compound  symmetry  method  magnetization M [μB per atom]
Ag$_{26}$W$_7$O$_{34}$  P2, #3  HSE06  0.0
ZrY₂GeSe₆  Fdd2, #43  HSE06+D3  0.0
Li$_2$Mn$_2$GaTe$_5$  P1, #1  r2SCAN  0.9
Ti3VN4  Pm-3m  PBEsol  0.0